formula; space group; functional; remark; formation energy per atom [eV atom⁻¹]
Zn2CdS2Se; No. 36; LDA; doubtful: it includes the strain energy of another functional's geometry; -0.73
Ru5Ni2; R-3m; HSE06; doubtful: it includes the strain energy of another functional's geometry; 0.25
Ti5Ni3; No. 123; SOGGA; doubtful: it includes the strain energy of another functional's geometry; -0.30
CaLa2Pd; No. 62; PBEsol; -; -0.37
Fe2Al; No. 141; MACE-MPA-0 (machine-learned potential); -; -0.20
SbP3S6; No. 26; TM; doubtful: it includes the strain energy of another functional's geometry; -0.14
La4Ag3Cu; P4/mmm; PBEsol; -; -0.19
CaSn2S5; Pmmn; LDA; doubtful: it includes the strain energy of another functional's geometry; -0.83
ScTi3Ni8; No. 160; PBEsol; -; -0.42
TaNb4Ge3; No. 140; PBEsol; -; -0.53
CaAgSb; No. 62; LDA; -; -0.76
CuAgCd4Ga2Se8; No. 6; TM; doubtful: it includes the strain energy of another functional's geometry; -0.43